Q: What does GFN1-xTB (tight binding) give for carbon-site nitrogen (site 3 of 4) in trigonal Si$_2$CGe [#156] (1 of 12 replaced)?
A: The electronic DOS in a window of about ±0.4 eV centered on the Fermi energy is 0.155 states/eV per atom.

Task: estimate the DFT-PBE result for carbon-site nitrogen (site 2 of 2) in orthorhombic ZrHf$_2$C$_3$ [#71] (1 of 15 replaced).
Answer: electronic DOS in a window of about ±0.4 eV centered on the Fermi energy 0.143 states/eV per atom

Q: What does DFT-PBE give for tetragonal Co$_2$Nb [#141]?
A: The electronic DOS in a window of about ±0.4 eV centered on the Fermi energy is 1.591 states/eV per atom.

Task: estimate the DFT-PBEsol result for titanium-site tantalum in orthorhombic WTiSi$_4$ [#22] (1 of 6 replaced).
Answer: electronic DOS in a window of about ±0.4 eV centered on the Fermi energy 0.354 states/eV per atom

Q: What does PBE+D3(BJ) give for tetragonal Al$_4$Ba [#139]?
A: The electronic DOS in a window of about ±0.4 eV centered on the Fermi energy is 0.265 states/eV per atom.

Task: estimate the DFT-PBEsol result for a neutral titanium vacancy in trigonal OsTiP [#157] (supercell size: 27 atoms).
Answer: electronic DOS in a window of about ±0.4 eV centered on the Fermi energy 0.460 states/eV per atom

Q: What does DFT-PBEsol give for platinum-site gold in AuCd-type PtMo (dopant: Au, 6.25%) (remark: doubtful: the average over energy may be far from the value at the Fermi level itself, and can even change the other way)?
A: The electronic DOS in a window of about ±0.4 eV centered on the Fermi energy is 0.692 states/eV per atom.

Task: estimate the DFT-PBE result for nickel-site gold (site 1 of 2) in orthorhombic Ni$_3$CoSi$_8$ [#65] (1 of 6 replaced).
Answer: electronic DOS in a window of about ±0.4 eV centered on the Fermi energy 0.270 states/eV per atom